First-principles data

atomic H adlayer on Al/Rh-terminated RhAl(110), 1.01 nm² cell / rev-vdW-DF2 / work function at an adsorbate density of 23.7 nm⁻²: 5.14 eV / mean Bader partial charge summed over each adsorbate, at 23.7 adsorbates per square nanometer: -0.31 e
bare Cu(111), reaction Hf(NMe2)4 → C8H23HfN4* + H* (by C-H scission; Hf(NMe2)4 = tetrakis(dimethylamido)hafnium) at a full inhibitor layer of butylphosphonic acid (bound by BuPO3H2 → PC4H10O3* + ½ H2; 5.4 per nm²), less one molecule per cell,, 1.48 nm² cell, gas at 10 Pa / transition-state theory on rev-vdW-DF2//r2SCAN+rVV10 (remark: not checked against measurements; a surface atom is drawn up, over an unknown barrier; from a constrained structure, not a true saddle; the inhibitors move aside, over an unknown barrier; the reference layer relaxed to a lower form; with estimated vibrations) / log10(k/s⁻¹) from the adsorbed state at 250 °C: -20.7
zinc-blende boron nitride, point defect Ta_B, neutral, 2 unpaired electrons, 1e20 defects/cm³, 300 K, relaxation-time approximation / HSE06 (partly with r2SCAN force constants) + T-matrix and Boltzmann transport (remark: the same calculation in r2SCAN missed its lab check; leaves out scattering by the defect's spin or reorientation; the force constants are rough) / vibrational frequency below which modes carry 50% of the phonon heat flux: 12 THz / MFP below which phonons contribute 50% of the lattice thermal conductivity: 89 nm
P21/c-phase HfO2 doped with yttrium (6.25% of cations), with oxygen vacancies on 1.56% of oxygen sites for charge compensation and on another 3.12% without compensation, stress-free, one quasi-random Hf30Y2O61 cell / LDA (remark: not checked against measurements) / mean strain-clamped static permittivity, electronic plus ionic: 17.9 / ⟨ε∞⟩: 5.41 / lowest principal clamped static permittivity ε^S: 14.9 / middle eigenvalue of the static dielectric tensor at fixed strain: 18.6 / largest principal static εr at constant strain: 20.0
HNEtMe adsorbed on Si(100)-(2×1), with one H on each dimer atom, coverage 0.85 per nm², intact / RPBE-D3//r2SCAN+rVV10 (remark: not checked against measurements) / Ead (negative values indicate attraction to the surface): -0.30 eV
Ir(CH2CHCH2)3 adsorbed on Ir(111) precovered with 3.7 CH3C per nm², 1.61 nm² cell / rev-vdW-DF2 / adsorbate net charge from Bader charge analysis: -0.01 e / ΔWF on adsorption: -0.56 eV / upper end of the adsorbate's harmonic vibrational spectrum: 3111 1/cm
gas-phase dissociative ionization e⁻ + CuCl(NMe3) → Cu(NMe3)⁺ + Cl + 2 e⁻ / r2SCAN-D4//ωB97X-D3(BJ) (remark: not checked against measurements) / reaction threshold energy from thermochemistry at 0 K: 10.83 eV
polar o-phase (Pca21) ZrO2 (001) film with 6 layers of metal ions and vacuum on both sides, polar axis c, in-plane lattice relaxed, with areas as cut, with 1 × (OH⁻ added on the positive face and H⁺ added on the negative face) per 27 Å² cell / r2SCAN+rVV10 (remark: not checked against measurements) / eff. coordination no., cation layer 1 from the positive-polarization side: 5.6 / eff. coordination no., cation layer 2 from the positive-polarization side: 6.8 / eff. coordination no., cation layer 3 from the positive-polarization side: 6.7 / eff. coordination no., cation layer 4 from the positive-polarization side: 6.8 / eff. coordination no., cation layer 5 from the positive-polarization side: 6.6 / eff. coordination no., cation layer 6 from the positive-polarization side: 5.7
4H-carborundum in P63mc, point defect Ti_C, on the 2b site with 4 Si neighbours at a mean 1.88 Å / HSE06 (remark: less sure for a partly filled d or f shell; the host's gap may be too narrow; this method missed its lab check) / (+/2+) double donor level above the valence band: 1.53 eV / (+/2+) double donor level below the conduction band: 1.61 eV / (0/+) donor level above the valence band: 2.56 eV / (0/+) donor level below the conduction band: 0.58 eV / (-/0) acceptor level above the valence band: 2.98 eV / (-/0) acceptor level below the conduction band: 0.16 eV [experimental value: SiC (4H, P63mc): defect level below the conduction band 0.17 eV (for Ti, donor), defect level below the conduction band 0.11 eV (for Ti, acceptor, shallower of two Ti levels), defect level below the conduction band 0.12 eV (for Ti, acceptor)]
Hf-substitutional Cr in freestanding ML 1T-HfS2 / r2SCAN+rVV10 (remark: depends on the cell's size; the carrier is lower when delocalised; one charge is never the lowest in HSE06 (negative U); such values missed their lab check) / (0/+) donor level above the valence band: -0.50 eV / (0/+) donor level below the conduction band: 2.13 eV / absolute (+1/0) transition level (vacuum level = 0): -7.21 eV
wurtzite gallium(III) nitride in P63mc, point defect Pb_Ga, net spin 1 μB at charge 0 and 0 μB at charge -1 / r²SCAN (remark: one charge would lose its carrier to a band; such energies were too low in their lab check) / vertical photoionization energy for electron emission from charge state -1: 0.44 eV / vertical emission energy for radiative hole capture at charge state -1: 1.92 eV
the reaction SiHCl* → SiCl* + H* on Si-terminated HfSi(210) (axes b < c < a) / RPBE//rev-vdW-DF2 / activation energy from the adsorbed reactant: 0.53 eV
rock-salt MgO with 4 Be for Mg in 16 formula units, one quasi-random cell, (111) film at +1% biaxial strain, space group P1, pseudocubic axes a ≤ b ≤ c, single domain at 0 K and fixed strain / r2SCAN+rVV10 with PBEsol's Born charges and ε∞ (remark: this method missed its lab check; for one orientation of the dopants; r2SCAN+rVV10 misses the rise in permittivity seen in real (Be,Mg)O films) / average static dielectric constant: 9.84 / total (electronic + ionic) out-of-plane dielectric constant: 9.31 / a-axis static dielectric constant: 9.46 / static εr along b: 9.89 / static dielectric tensor component εcc: 10.2
an O vacancy holding two H in amorphous In2O3, mean over sites / HSE06 (remark: a learned potential made the glass; not checked against measurements) / vacancy-filling energy per H relative to H2 gas, with charge 0 empty and 0 filled and the Fermi energy at the conduction-band minimum (negative if favorable): 0.49 eV / vacancy-filling energy per H relative to H2 gas, with charge +2 empty and 0 filled and the Fermi energy at the conduction-band minimum (negative if favorable): 1.01 eV
Br(ads) on Al3Sc(111) with Al/Sc termination and 12.1 N(ads) per nm² already present, 1.16 nm² cell / rev-vdW-DF2 (remark: this method missed its lab check on clean surfaces; the surface itself rearranges; the layer rearranges into a lower form than its reference; an adsorbed state may be short-lived; the layer has a lower arrangement that the search missed; may include a further rebuilding of the surface) / adsorption energy, with more negative values meaning stronger binding: -4.19 eV / E_ads − E_ads(clean surface), positive if weaker: -0.64 eV
gaseous TaCl(NH2)⁺, triplet, cation of: amidochlorotantalum / B2GP-PLYP-D3(BJ)//ωB97X-D3(BJ) (remark: the singlet is spin-contaminated, so the true gap is probably about twice this; a ground state's spin is unsure) / S–T gap E_singlet − E_triplet (without ZPVE): 0.12 eV
LaIr3 in R-3m, r2SCAN structure / r²SCAN / (ρ₀λ)_a, constant mean free path: 16.6 ×10⁻¹⁶ Ω m² / ρλ along the c axis at constant λ: 16.9 ×10⁻¹⁶ Ω m² / ρ×λ figure of merit (constant mean free path, from the isotropic average of the conductivity tensor): 16.7 ×10⁻¹⁶ Ω m²
an O vacancy near the interface of HfO2/SiO2 on Si(110), 0.6 Å into the amorphous SiO2 from interface 2, the first interface of SiO2 with HfO2, at a site bonded to 2 Hf + 1 Si / HSE06 (remark: one site in one model; not converged with the cell's size; this method missed its lab check) / +2/0 CTL with respect to the VBM of Si: 0.96 eV / (+2/0) charge transition level below the CBM of Si: 0.16 eV / Et − Ev (+2/0), a-SiO2: 4.66 eV / CTL (+2/0) depth below the a-SiO2 CBM: 2.81 eV / Et − Ev (+2/0), a-HfO2: 3.82 eV / CTL (+2/0) depth below the a-HfO2 CBM: 1.74 eV
aluminum–tantalum neutral-atom pair in isolation, lowest electronic state found, spin-unrestricted / scalar-relativistic r2SCAN / difference between the numbers of majority- and minority-spin electrons at 0.25 Å: 2 / difference between the numbers of majority- and minority-spin electrons at 0.3 Å: 2 / difference between the numbers of majority- and minority-spin electrons at 0.35 Å: 2 / difference between the numbers of majority- and minority-spin electrons at 0.4 Å: 2 / difference between the numbers of majority- and minority-spin electrons at 0.45 Å: 2 / difference between the numbers of majority- and minority-spin electrons at 0.5 Å: 4
gas-phase reaction e + CHF2CHF → CHF2CH + F⁺ + 2e, parent molecule: 1,2,2-trifluoroethyl radical / B2GP-PLYP-D3(BJ)//ωB97X-D3(BJ) (remark: not checked against measurements) / reaction threshold energy from thermochemistry at 0 K: 22.50 eV
surface reaction CCH2CH2CCCH2CHC_ads → CCH2CH2CCCHCHC_ads + H_ads on single-crystal Ru(0001) / optB88-vdW//rev-vdW-DF2 (remark: the same calculation in rev-vdW-DF2 missed its lab check) / activation energy from the adsorbed reactant: 0.84 eV
LiPt in P-6m2, r2SCAN structure / r2SCAN + spin-orbit coupling + Boltzmann transport with a constant mean free path (remark: not checked against measurements) / orbital MR (B ⊥ I, Bλ = 100 T nm, three-axis average): 0.47 % / orbital MR (B ⊥ I, Bλ = 1000 T nm, three-axis average): 14 % / orbital Δρ∥/ρ0 averaged over three axes at Bℓ = 100 T·nm: 0.015 % / orbital Δρ∥/ρ0 averaged over three axes at Bℓ = 1000 T·nm: 0.41 %
tungsten monocarbide in P-6m2, free-standing 0.85 nm diameter [2-1-10] nanowire, 16 atoms per repeat, as W8C8 / RPBE on rescaled r2SCAN geometries (remark: functionals differ widely on its moments; its moments gain little, and may vanish with more k-points) / largest atomic moment, m_max: 0.15 μ_B / lowest site magnetic moment (largest moment taken as positive): -0.02 μ_B / net magnetic moment per 16-atom cell (sum of atomic moments): 0.24 μ_B
W_6 on clean tetragonal W2N(001) (β-Mo2N structure), lowest form found, unreacted with the surface / r2SCAN+rVV10 (remark: this method missed its lab check; a larger cell may hold a lower, longer shape; rests on an intact structure that is metastable against reacting with the surface; the slab's magnetism may be an artefact; the surface is metastable, as it has a lower form) / Eb/n relative to isolated adatoms (positive = attractive): 1.00 eV / binding energy of one atom to the rest of the adsorbed cluster, relative to an isolated adatom (positive if bound): 1.36 eV / ΔE per atom relative to bulk metal: 1.55 eV / Eb/n relative to isolated gas-phase atoms (positive = bound): 6.80 eV / ΔE of fission into supported clusters of size 4 and 2: 2.03 eV / ΔE of fission into supported clusters of size 3 and 3: 1.84 eV